Computed values

We ran r2SCAN on tetragonal CoTi2Zr [P4/mmm] and found that its interband ε2 at 3 eV is 20 and its interband ε2 at 5 eV is 8.9. We ran r2SCAN shifted to the HSE06 gap on orthorhombic Bi3LaO16V4 [C222] and found that its index of refraction for a-polarized light (589 nm) is 2.47, its real part of the refractive index for E ∥ b at 589 nm is 2.21 and its nc(589 nm) is 2.21.